First-principles data

monoclinic Ba$_{4}$SbBr$_{5}$(010) (C2/m, monoclinic), 4.9 Å film by GGA-PBEsol → ionization potential (IP) 3.82 eV
cubic Ag$_{3}$SbO$_{4}$ (P$\bar{4}$3n, cubic) by vdW-DF3-opt1 → volume 15.1 Å³/atom
orthorhombic MnSbSe$_{2}$Br(001) (Pnma, orthorhombic), 12.7 Å film by r2SCAN+rVV10 (remark: not the ground state) → highest spin moment of any atom 4.566 Bohr magnetons
InAl2As2Sb (P3m1), Se substituting for As (site 3 of 4), 1 in 12 by HSE06 (remark: doubtful: it includes the strain energy of another functional's geometry) → substitution energy 0.48 eV
monoclinic InNbO$_{4}$, Pb on the Nb site, 1 in 4 by GGA-PBEsol → substitution energy 8.67 eV
monoclinic Rh$_{5}$Cu (C2/m, monoclinic) by r²SCAN → lattice parameter a 8.425 Å, unit-cell parameter b 3.775 Å, c-axis length 5.351 Å, mass per unit volume 11.90 g/cm3, mean NN distance 2.655 Å, angle between the a and c axes of the conventional cell 108.6 deg
orthorhombic Cu$_{2}$HgSnS$_{2}$Te$_{2}$ (Fmm2, orthorhombic), Na on the Hg site, 1 in 4 by r²SCAN → density of states N(E) averaged over approximately E$_{F}$ ± 0.4 eV 0.318 states/eV per atom
rhombohedral Sc$_{2}$InS(11$\bar{2}$0) (R$\bar{3}$m, rhombohedral), 5.3 Å film by r2SCAN+D3(BJ) → WF 3.26 eV
triclinic Pt$_{4}$SnGe$_{3}$Se$_{4}$ (P1, triclinic) by LDA (remark: doubtful: it includes the strain energy of another functional's geometry) → alloy formation enthalpy from the Pca21 parent compounds PtSnSe and PtGeSe 16.04 meV atom⁻¹
monoclinic Sr$_{2}$PdAg (P2$_{1}$/m, monoclinic) by r2SCAN+SOC (remark: doubtful: it includes the strain energy of another functional's geometry) → formation enthalpy -0.46 eV atom⁻¹
monoclinic Ta$_{3}$WSe$_{8}$ (Cm, monoclinic), two-dimensional (2D) nanosheet, 1 layer by rMGGAC → WF 5.52 eV
FeCoSn4 (I422), (100) surface, 9.5 Å film by HSE06 → calculated E$_{gap}$ 0.00 eV
tetragonal Rh$_{5}$Pd(110) (P4/mmm, tetragonal), 7.6 Å film by GGA-PBEsol → WF 5.24 eV
Sb4SeSTe4 (Pm, monoclinic) by rev-vdW-DF2 → mass per unit volume 5.984 g/cm3, mean NN distance 2.875 Å, lattice parameter a 7.252 Å, unit-cell parameter b 4.205 Å, c-axis length 10.30 Å, angle between the a and c axes of the conventional cell 101.6 deg
orthorhombic Hf$_{2}$WTiO$_{8}$(010) (Imm2, orthorhombic), 10.1 Å film by HSE06 (remark: doubtful) → calculated E$_{gap}$ 0.36 eV
tetragonal Y$_{4}$Ga$_{2}$N(001) (I4/mmm, tetragonal), 14.8 Å film by r²SCAN → calculated E$_{gap}$ 0.00 eV
tetragonal NiTaO$_{4}$ (I4$_{1}$md, tetragonal) by HSE06 → volume 10.7 Å³/atom
tetragonal Ti$_{3}$Pd$_{4}$ (I4/mmm, tetragonal) by MEAM (force field) (remark: doubtful: the cell is unstable against strain in DFT) → second-order elastic constant C$_{44}$ 76.10 GPa, Poisson's ratio (Voigt–Reuss–Hill average) 0.352
chalcopyrite CuInTe$_{2}$, Zr on the In site, 1 in 10 by r²SCAN → substitution energy -0.04 eV
tetragonal Sc$_{8}$Ta(001) (I4/mmm, tetragonal), 9.0 Å film by HSE03 (remark: doubtful: it includes the strain energy of another functional's geometry) → surface energy per unit area 1.21 J/m²
TiTaZnC, (11-20) film, about 9 Å thick (on the ordered crystal's own axes), with Zr for the outermost Ti by HSE06 → WF 2.87 eV
Cs2RbK2LiBi2 (R3m) by GGA-PBEsol (remark: doubtful) → reciprocal of the direction-averaged inverse hole effective mass 1.212 mₑ
orthorhombic Mo$_{2}$S$_{3}$Te (Pmc2$_{1}$, orthorhombic), neutral Mo-on-Te antisite, 24-atom cell by rVV10 → net spin magnetisation per cell 2 Bohr magnetons, highest spin moment of any atom 1.713 Bohr magnetons
trigonal HgP$_{2}$ (P$\bar{3}$m1, trigonal), neutral P monovacancy, 27-atom cell, P-rich by rVV10 → formation energy 1.71 eV